| compound | space group | case | method | net spin magnetic moment per cell [μB] | largest single-site spin moment (m_max) [μB] |
|---|---|---|---|---|---|
| Pb2BrI3 | P3m1 | neutral Br vacancy, 24-atom cell | vdW-DF-cx | 1.001 | 0.143 |